DFT results

We ran GGA-PBEsol on the Mg<sub>Al</sub> defect in B2 RuAl in Pm-3m (remark: not checked against measurements) and found that its ΔE<sub>f</sub> at a hydrostatic volume change ΔV/V<sub>0</sub> = -1.5% is 58 meV, its ΔE<sub>f</sub> at a hydrostatic volume change ΔV/V<sub>0</sub> = +1.5% is -59 meV, its E<sub>f</sub>(ε) − E<sub>f</sub>(0) for biaxial strain ε = -2% in the (001) plane is 70 meV, its E<sub>f</sub>(ε) − E<sub>f</sub>(0) for biaxial strain ε = +2% in the (001) plane is -94 meV, its formation energy relative to the unstrained crystal at -1% strain under [100] uniaxial stress is 13 meV and its formation energy relative to the unstrained crystal at +1% strain under [100] uniaxial stress is -15 meV.

When the Rh<sub>i</sub> defect in diamond cubic Si in Fd-3m (net spin 2 μB at charge +1 and 1 μB at charge 0) is calculated with DD-r2SCAN (remark: such values missed their lab check), the 0 K emission peak width (FWHM) for capture of a CBM electron by the +1 charge state is 0.03 eV and the 0 K emission peak width (FWHM) for capture of a VBM hole by the 0 charge state is 0.08 eV.

We ran r²SCAN on the C<sub>Si</sub> defect in β-Si<sub>3</sub>N<sub>4</sub> in P6<sub>3</sub>/m (neutral) and found that its C displacement from the ideal lattice site is 0.03 angstrom.

We ran GGA-PBEsol on aluminum-doped ZrO<sub>2</sub> in the polar Pca2_1 phase, Al on 6.25% of cation sites with compensating V_O on 1.56% of O sites ((111) film at +1% biaxial strain, one quasi-random Zr30Al2O63 cell) (remark: not checked against measurements) and found that its orientationally averaged static dielectric constant, clamped cell is 30.3, its static relative permittivity ε<sub>r</sub> along the film normal at constant strain is 32.7, its ⟨ε<sub>∞</sub>⟩ is 5.38, its clamped static relative permittivity along a (long axis) is 22.7, its ε<sub>22</sub>^S (static) is 31.1 and its polar-axis (c) static dielectric constant, strain-clamped is 37.1.

When the dissociation of adsorbed CH<sub>3</sub>C(C)C(CH<sub>3</sub>)CO into adsorbed CH<sub>2</sub>C(C)C(CH<sub>3</sub>)CO and H on Ru(10-15) is calculated with rev-vdW-DF2 (remark: not checked against measurements), the reaction energy E<sub>rxn</sub>, non-interacting separate adsorbates is -0.57 eV.

When gaseous Hf(NMe2)2(OH) (name: bis(dimethylamido)(hydroxo)hafnium) is calculated with B2GP-PLYP-D3(BJ)//ωB97X-D3(BJ) (remark: not checked against measurements), the IP_vert is 5.72 eV, the adiabatic ionization potential is 5.51 eV, the EA (vertical) is 0.21 eV, the adiabatic electron affinity (EA_a) is 0.30 eV and the anion vertical detachment energy is 0.56 eV.

When 3.0×10²¹ cm⁻³ Sn-doped SiC (polytype 4H, P63mc, Si-site dopant fraction 6.25%) (periodic array of neutral dopants, site beside 4 C (hexagonal), at the undoped r2SCAN lattice, site symmetry 3m, no spin-orbit coupling) is calculated with r²SCAN (remark: not checked against measurements; another form is close in energy, and other methods may prefer it), the shift on doping of the fourth-lowest level into which the conduction band edge splits is 0.345 eV and the spectral weight of the fourth-lowest level into which the conduction band edge splits is 9 %.

When an O atom (bonded to 1 In and 2 Ga; 2.68 Å from the defect) at an O vacancy (charge 0; the missing O was bonded to 1 In, 2 Ga and 1 Zn; nearest metals Ga at 1.5 Å, Zn at 1.7 Å, Ga at 2.4 Å, In at 2.5 Å and In at 3.5 Å) in amorphous InGaZnO4 (cooled at 270 K/ps) is calculated with r²SCAN (remark: such values missed their lab check; a learned potential made the glass), the oxygen-17 quadrupolar coupling C_Q is -5.29 MHz and the electric field gradient asymmetry parameter is 0.75.